DFT results

InAl2SbAs2 (space group Imm2), (100) surface, 10.5 Å film by r²SCAN+rVV10 → ionization potential 5.14 eV
antifluorite Li2Te (space group Fm-3m), (111) surface, 11.3 Å film by DFT-PBE → ionization potential 4.57 eV
orthorhombic KC (space group Immm, No. 71), (100) surface plane, 4.7 Å film by HSE03 → ionization potential 4.32 eV
CoCrS2Br2, 2D slab by HSE03 → ionization potential 6.63 eV
orthorhombic Na2S (space group Pnma, No. 62), (001) surface plane, 16.6 Å film by DFT-PBEsol → ionization potential 3.94 eV
trirutile-type Ta2MgO6, (001) surface plane, 4.6 Å film by DFT (LDA) → ionization potential 7.49 eV
rhombohedral ordered In0.75Ga0.25N (space group R3m, No. 160), (11-20) surface plane, 8.6 Å film by r²SCAN+D4 → ionization potential 5.35 eV
trigonal AlGaAsSb (space group P3m1, No. 156), (11-20) surface plane, 4.2 Å film by PBE+D3(BJ) → ionization potential 5.25 eV